Calculated properties

LAK on r2SCAN geometries gives an In atom (with a share of the trapped electrons; neighbours O at 2.07, 2.15, 2.25 and 2.50 Å; nearest metal In at 2.86 Å; 2.55 Å from the defect) at interstitial H (charge -1; as a hydroxyl; nearest metals Zn at 2.5 Å, Zn at 2.5 Å, In at 2.6 Å, Ga at 2.7 Å and Ga at 2.9 Å) in a-InGaZnO4 at a low density of 5.53 g/cm³ (remark: such values missed their lab check, which had only other elements; a learned potential made the glass; metals trap two of the electrons, and in HSE06 such forms are almost never as stable as charge +1) a quadrupole coupling C_Q of ¹¹⁵In of -354 MHz and a field-gradient asymmetry η of 0.62.
HSE06 on r2SCAN geometries gives an In atom (bonded to 5 O; 2.73 Å from the defect) at interstitial H (charge -1; as a hydroxyl; nearest metals Ga at 2.4 Å, In at 2.6 Å, In at 2.7 Å, In at 2.8 Å and In at 3.2 Å) in amorphous In-Ga-Zn oxide (In:Ga:Zn = 4:1:1) (remark: such values missed their lab check, which had only other elements; a learned potential made the glass; metals trap two of the electrons, and in HSE06 such forms are almost never as stable as charge +1; includes a lasting rearrangement of the glass) a quadrupole coupling C_Q of ¹¹⁵In of 282 MHz.
HSE06 on r2SCAN geometries gives an In atom (bonded to 5 O; 3.78 Å from the defect) at an O vacancy (charge 0; the missing O was bonded to 1 In and 3 Zn; nearest metals In at 1.7 Å, Zn at 2.0 Å, Zn at 2.3 Å, Zn at 2.5 Å and Zn at 3.4 Å) in amorphous In-Ga-Zn oxide (In:Ga:Zn = 3:1:2) (remark: such values missed their lab check, which had only other elements; a learned potential made the glass; it may ionize in a larger cell) a quadrupole coupling C_Q of ¹¹⁵In of 173 MHz.
HSE06 on r2SCAN geometries predicts that an In atom (bonded to 5 O at 2.05 to 2.17 Å) in amorphous In-Ga-Zn-O (In:Ga:Zn = 5:1:3) (defect-free, quenched sample 3) (remark: such values missed their lab check, which had only other elements; a learned potential made the glass) has a quadrupole coupling C_Q of ¹¹⁵In of -186 MHz.
r2SCAN gives an In atom (bonded to 6 O; to 5 O without the defect; 2.58 Å from the defect) at interstitial H (charge +1; as a hydroxyl; nearest metals In at 2.5 Å, In at 2.6 Å, In at 2.7 Å, In at 2.7 Å and In at 2.7 Å) in In2O3 (amorphous) (remark: such values missed their lab check, which had only other elements; a learned potential made the glass) a quadrupole coupling C_Q of ¹¹⁵In of 112 MHz and a field-gradient asymmetry η of 0.63.
LAK on r2SCAN geometries predicts that an In atom (bonded to 6 O; 3.95 Å from the defect) at interstitial H (charge +1; as a hydroxyl; nearest metals Zn at 2.5 Å, In at 2.6 Å, In at 2.7 Å, In at 2.9 Å and In at 3.2 Å) in amorphous In-Ga-Zn-O (In:Ga:Zn = 2:1:1) (remark: such values missed their lab check, which had only other elements; a learned potential made the glass; the sign means little, as η is near 1) has a quadrupole coupling C_Q of ¹¹⁵In of -215 MHz.
r2SCAN gives an In atom (bonded to 5 O; 3.50 Å from the defect) at an O vacancy (charge +2; the missing O was bonded to 3 In; nearest metals In at 2.1 Å, In at 2.6 Å, In at 3.4 Å, In at 3.5 Å and In at 3.5 Å) in amorphous In-Zn oxide (In:Zn = 2:1) (remark: such values missed their lab check, which had only other elements; a learned potential made the glass) a quadrupole coupling C_Q of ¹¹⁵In of -206 MHz and a field-gradient asymmetry η of 0.24.
r2SCAN with semicore states gives an In atom (bonded to 6 O at 2.09 to 2.25 Å) in a-In-Ga-O (cation ratio In:Ga = 3:1) (defect-free, quenched sample 4) (remark: such values missed their lab check, which had only other elements; a learned potential made the glass) a quadrupole coupling C_Q of ¹¹⁵In of 139 MHz.
HSE06 on r2SCAN geometries gives an In atom (bonded to 5 O; 3.86 Å from the defect) at interstitial H (charge +1; as a hydroxyl; nearest metals Zn at 2.3 Å, Zn at 2.4 Å, In at 2.7 Å, In at 2.8 Å and Ga at 2.9 Å) in amorphous In-Ga-Zn-O (In:Ga:Zn = 4:2:3) (remark: such values missed their lab check, which had only other elements; a learned potential made the glass; the structure isn't a minimum in HSE06; includes a lasting rearrangement of the glass) a quadrupole coupling C_Q of ¹¹⁵In of 122 MHz.
r2SCAN gives an In atom (bonded to 6 O at 2.09 to 2.26 Å) in a-In-Zn-O (cation ratio In:Zn = 1:1) (defect-free, quenched sample 2) (remark: such values missed their lab check, which had only other elements; a learned potential made the glass) a quadrupole coupling C_Q of ¹¹⁵In of 141 MHz and a field-gradient asymmetry η of 0.85.
HSE06 on r2SCAN geometries predicts that an In atom (bonded to 5 O at 2.03 to 2.19 Å) in a-In-Ga-O (cation ratio In:Ga = 2:1) (defect-free, quenched sample 2) (remark: such values missed their lab check, which had only other elements; a learned potential made the glass) has a quadrupole coupling C_Q of ¹¹⁵In of 167 MHz.
r2SCAN gives an In atom (bonded to 5 O; 3.97 Å from the defect) at an O vacancy (charge +2; the missing O was bonded to 2 In, 1 Ga and 1 Zn; nearest metals Zn at 1.9 Å, In at 2.3 Å, In at 2.5 Å, Ga at 2.5 Å and Ga at 3.6 Å) in amorphous In-Ga-Zn-O (In:Ga:Zn = 10:1:1) (remark: such values missed their lab check, which had only other elements; a learned potential made the glass) a quadrupole coupling C_Q of ¹¹⁵In of 268 MHz and a field-gradient asymmetry η of 0.89.
HSE06 on r2SCAN geometries predicts that an In atom (bonded to 4 O; 3.15 Å from the defect) at an O vacancy (charge 0; the missing O was bonded to 3 In and 1 Ga; nearest metals Ga at 1.7 Å, In at 2.0 Å, In at 2.5 Å, In at 2.7 Å and In at 3.2 Å) in a-In-Ga-O (cation ratio In:Ga = 1:1) (remark: such values missed their lab check, which had only other elements; a learned potential made the glass; it may ionize in a larger cell) has a quadrupole coupling C_Q of ¹¹⁵In of 290 MHz.
r2SCAN predicts that an In atom (bonded to 6 O; 3.41 Å from the defect) at interstitial H (charge +1; as a hydroxyl; nearest metals In at 2.6 Å, In at 2.7 Å, Zn at 2.7 Å, Zn at 2.8 Å and Zn at 3.0 Å) in amorphous In-Ga-Zn-O (In:Ga:Zn = 2:1:2) (remark: such values missed their lab check, which had only other elements; a learned potential made the glass) has a quadrupole coupling C_Q of ¹¹⁵In of 159 MHz and a field-gradient asymmetry η of 0.12.
LAK on r2SCAN geometries predicts that an In atom (bonded to 5 O; 2.87 Å from the defect) at an O vacancy holding one H (charge +1; as H on metal; the missing O was bonded to 1 In and 2 Ga; nearest metals Ga at 1.9 Å, In at 2.0 Å, Ga at 2.9 Å, In at 3.1 Å and Zn at 3.3 Å) in amorphous In-Ga-Zn-O (In:Ga:Zn = 1:2:1) (remark: such values missed their lab check, which had only other elements; a learned potential made the glass; includes a lasting rearrangement of the glass) has a quadrupole coupling C_Q of ¹¹⁵In of 209 MHz.
LAK on r2SCAN geometries gives an In atom (neighbours O at 2.01, 2.05, 2.10, 2.15, 2.40 and 2.63 Å; nearest metal Ga at 2.94 Å; 3.39 Å from the defect) at interstitial H (charge +1; as a hydroxyl; nearest metals Zn at 2.4 Å, Ga at 2.5 Å, In at 2.6 Å, In at 2.9 Å and Ga at 3.0 Å) in amorphous In-Ga-Zn-O (In:Ga:Zn = 3:2:1) (remark: such values missed their lab check, which had only other elements; a learned potential made the glass) a quadrupole coupling C_Q of ¹¹⁵In of -294 MHz and a field-gradient asymmetry η of 0.34.
r2SCAN predicts that an In atom (bonded to 4 O at 2.02 to 2.11 Å) in amorphous In-Ga-Zn oxide (In:Ga:Zn = 3:1:1) (defect-free, quenched sample 3) (remark: such values missed their lab check, which had only other elements; a learned potential made the glass) has a quadrupole coupling C_Q of ¹¹⁵In of 221 MHz and a field-gradient asymmetry η of 0.43.